| Crystal | System | Functional | Remark | Result |
|---|---|---|---|---|
| an adlayer of CH3O on Al/Co-terminated CoAl(110) | 0.91 nm² cell | RPBE//rev-vdW-DF2 | not checked against measurements; the surface itself rearranges | average formation energy per adsorbate at a coverage of 9.9 nm⁻², relative to gas-phase CH₄, H₂O and H₂ 1.37 eV |
| an adlayer of atomic O on Ni(111) | 0.85 nm² cell | rev-vdW-DF2 | not checked against measurements; a forced packing, past saturation | average formation energy per adsorbate at a coverage of 18.9 nm⁻², relative to gas-phase O₂ -1.01 eV |
| CH₃O/MoSi₂(110) adlayer (tetragonal, Mo/Si-terminated substrate) | lateral cell area: 1.25 nm² | RPBE//rev-vdW-DF2 | not checked against measurements | average formation energy per adsorbate at a coverage of 0.8 nm⁻², relative to gas-phase CH₄, H₂O and H₂ 0.97 eV; average formation energy per adsorbate at a coverage of 2.4 nm⁻², relative to gas-phase CH₄, H₂O and H₂ 1.00 eV; average formation energy per adsorbate at a coverage of 4.0 nm⁻², relative to gas-phase CH₄, H₂O and H₂ 1.08 eV; average formation energy per adsorbate at a coverage of 5.6 nm⁻², relative to gas-phase CH₄, H₂O and H₂ 1.14 eV; average formation energy per adsorbate at a coverage of 6.4 nm⁻², relative to gas-phase CH₄, H₂O and H₂ 1.20 eV; average formation energy per adsorbate at a coverage of 7.2 nm⁻², relative to gas-phase CH₄, H₂O and H₂ 1.26 eV |
| HCOO(ads) on Ru(10-11) | lateral cell area: 0.93 nm² | r2SCAN+rVV10//rev-vdW-DF2 | - | average formation energy per adsorbate at a coverage of 1.1 nm⁻², relative to gas-phase H₂O, CH₄ and H₂ 0.62 eV; average formation energy per adsorbate at a coverage of 2.2 nm⁻², relative to gas-phase H₂O, CH₄ and H₂ 0.62 eV; average formation energy per adsorbate at a coverage of 3.2 nm⁻², relative to gas-phase H₂O, CH₄ and H₂ 0.61 eV; average formation energy per adsorbate at a coverage of 4.3 nm⁻², relative to gas-phase H₂O, CH₄ and H₂ 0.59 eV; average formation energy per adsorbate at a coverage of 5.4 nm⁻², relative to gas-phase H₂O, CH₄ and H₂ 0.62 eV; average formation energy per adsorbate at a coverage of 6.5 nm⁻², relative to gas-phase H₂O, CH₄ and H₂ 0.63 eV |